Computed values

nickel (111) surface with adsorbed O from an O2 exposure of 106 × 10⁻⁶ Torr·s at 400 K / kinetic Monte Carlo on r2SCAN (VASP, hop ceiling: 0.3) / oxygen coverage: 0.43 ML
platinum (111) surface with adsorbed O from an O2 exposure of 3 × 10⁻⁶ Torr·s at 400 K / kinetic Monte Carlo on the mean of r2SCAN and BEEF-vdW (remark: a saddle wasn't confirmed) / oxygen coverage: 0.00 ML
oxygen on Ru(0001), after 1.5 L of O2 at 200 K / kinetic Monte Carlo on the mean of r2SCAN and BEEF-vdW / oxygen coverage: 0.37 ML
oxygen on Ir(111), after 100 L of O2 at 300 K / kinetic Monte Carlo on r2SCAN (VASP) / oxygen coverage: 0.49 ML
molybdenum (110) surface with adsorbed O from an O2 exposure of 1000 × 10⁻⁶ Torr·s at 300 K / kinetic Monte Carlo on the mean of r2SCAN and BEEF-vdW / oxygen coverage: 1 ML
oxygen on Zr(0001), after 10 L of O2 at 450 K / kinetic Monte Carlo on the mean of r2SCAN and BEEF-vdW / oxygen coverage: 0.51 ML
oxygen on Rh(111), after 30 L of O2 at 400 K / kinetic Monte Carlo on the mean of r2SCAN and BEEF-vdW / oxygen coverage: 0.44 ML
oxygen on Co(0001), after 1000 L of O2 at 600 K / kinetic Monte Carlo on BEEF-vdW (VASP) / oxygen coverage: 0.51 ML
titanium (0001) surface with adsorbed O from an O2 exposure of 100 × 10⁻⁶ Torr·s at 250 K / kinetic Monte Carlo on r2SCAN (VASP) / oxygen coverage: 0.78 ML
tungsten (110) surface with adsorbed O from an O2 exposure of 300 × 10⁻⁶ Torr·s at 600 K / kinetic Monte Carlo on BEEF-vdW (Quantum ESPRESSO, hop ceiling: 3) / oxygen coverage: 1 ML
vanadium (110) surface with adsorbed O from an O2 exposure of 100 × 10⁻⁶ Torr·s at 250 K / kinetic Monte Carlo on the mean of r2SCAN and BEEF-vdW (remark: a bulk oxide is more stable) / oxygen coverage: 1 ML
oxygen on a monolayer of Mo on W(110), after 300 L of O2 at 600 K / kinetic Monte Carlo on the mean of r2SCAN and BEEF-vdW / oxygen coverage: 1 ML
chemisorbed O on 1 ML Pt/Ir(111) after dosing 1000 L of O2 at 400 K / kinetic Monte Carlo on the mean of r2SCAN and BEEF-vdW / oxygen coverage: 0.00 ML
tantalum (110) surface with adsorbed O from an O2 exposure of 1000 × 10⁻⁶ Torr·s at 400 K / kinetic Monte Carlo on PET-MAD (a learned potential) / oxygen coverage: 0.94 ML
oxygen on Nb(110), after 100 L of O2 at 350 K / kinetic Monte Carlo on PET-MAD (a learned potential) / oxygen coverage: 0.89 ML
chemisorbed O on 1 ML Pd/Ru(0001) after dosing 1 L of O2 at 350 K / kinetic Monte Carlo on the mean of r2SCAN and BEEF-vdW / oxygen coverage: 0.00 ML
chemisorbed O on 1 ML Rh/Ir(111) after dosing 100 L of O2 at 300 K / kinetic Monte Carlo on the mean of r2SCAN and BEEF-vdW / oxygen coverage: 0.50 ML
oxygen on a monolayer of Pd on Pt(111), after 10 L of O2 at 450 K / kinetic Monte Carlo on r2SCAN (VASP) / oxygen coverage: 0.12 ML
chemisorbed O on 1 ML Rh/Ru(0001) after dosing 1000 L of O2 at 250 K / kinetic Monte Carlo on the mean of r2SCAN and BEEF-vdW (remark: a bulk oxide is more stable) / oxygen coverage: 0.40 ML
chemisorbed O on 1 ML Rh/Pt(111) after dosing 10 L of O2 at 450 K / kinetic Monte Carlo on the mean of r2SCAN and BEEF-vdW / oxygen coverage: 0.47 ML
copper (111) surface with adsorbed O from an O2 exposure of 10 × 10⁻⁶ Torr·s at 450 K / kinetic Monte Carlo on r2SCAN (VASP) / oxygen coverage: 0.12 ML
oxygen on a monolayer of Pd on Au(111), after 3 L of O2 at 350 K / kinetic Monte Carlo on r2SCAN (VASP) / oxygen coverage: 0.06 ML